Computed values

Formula & Symmetry & Case & Functional & Remark & Result & measured \\
\hline
C1 Si7 Sn4 & Pm & +2% biaxial strain in the (010) plane & PBEsol & - & cell volume per atom 22.7 Å³/atom & - \\
Ba2 Cu1 F6 & I4/mmm & - & PBEsol & - & magnetic moment 0.00 Bohr magnetons per atom & - \\
Ag1 Au8 In2 & C2/m & - & PET-OMAD-S (machine-learned potential) & without LO-TO splitting & top zone-centre optical mode 145 cm-1 & - \\
Mg2Mn2S3Se & Cm & +3% uniaxial strain along [001] & r2SCAN & - & magnetic moment 0.00 Bohr magnetons per atom & - \\
Ca1 Cl6 In2 Pb1 & R3 & - & HSE06 & - & lattice constant a 7.690 angstrom; c lattice constant 19.25 angstrom; density 3.485 g/cm³; average nearest-neighbor distance 2.852 angstrom & - \\
MgHg2Se3 & P-3m1 & - & LAK & - & theoretical bandgap 0.00 eV & - \\
Ga7 In1 S3 Se5 & P3m1 & at 3 GPa & HSE06+D3 & - & lattice constant a 3.671 angstrom; c lattice constant 30.59 angstrom; density 5.089 g/cm³; average nearest-neighbor distance 2.408 angstrom; shortest S–neighbor distance in the first coordination shell 2.347 angstrom; longest S bond length in the first coordination shell 2.463 angstrom & - \\
F6 In2 Sn1 & C2/m & - & HSE06 & - & strong-absorption onset (α = 10 μm⁻¹) 3.141 eV; reflectivity R(λ = 589 nm) 11.55 %; real part of the complex refractive index at 589 nm 2.029; imaginary part of the refractive index at 589 nm 0.000; real part of the complex refractive index at 193 nm 1.555; imaginary part of the refractive index at 193 nm 0.680 & - \\
Cu2 O2 Sr1 & I4$_{1}$/amd & +2% biaxial strain in the (100) plane & MACE-MPA-0 (machine-learned potential) & - & cell volume per atom 15.4 Å³/atom & - \\
Ba1 Fe1 O6 Sb1 Sr1 & F$\bar{4}$3m & - & SevenNet-0 (machine-learned potential) & - & B$_{0}$ 142 GPa & - \\
Co2NiPd3 & P3m1 & - & MACE-MPA-0 (machine-learned potential) & - & ΔE$_{f}$ 0.08 eV per atom & - \\
Cu1 Os1 Sc2 & P4/mmm & - & PET-OMat-S (machine-learned potential) & - & stiffness matrix element C44 56.26 GPa; Poisson's ratio (Voigt–Reuss–Hill average) 0.290; aggregate compressional wave velocity V$_{P}$ 4.639 km/s; isotropic aggregate V$_{S}$ 2.523 km/s; θ$_{D}$ from elastic constants 325.1 K & - \\
As1 F6 Li1 Rb2 & Fm$\bar{3}$m & -1.2% uniaxial strain along [001] & r2SCAN+D3(BJ) & - & E$_{strain}$ 0.609 meV/atom; uniaxial stress (tension positive) -0.648 GPa & - \\
N2 Ti1 V1 & C2/m & +1.5% uniaxial strain along [001], other dimensions held & WC & - & average DOS within approximately ±0.2 eV of the Fermi level 0.372 states/eV per atom; E$_{strain}$ 3.118 meV/atom; uniaxial stress (tension positive) 7.325 GPa & - \\
O3 Y2 & Pbca & - & GW (G0W0@PBE) & - & theoretical bandgap 5.76 eV & O3 Y2 (cubic, Ia-3): band gap 5.6 eV \\
Al1 In3 P2 Sb2 & P3m1 & +1% biaxial strain in the (10-10) plane & r2SCAN & - & cell volume per atom 29.1 Å³/atom & - \\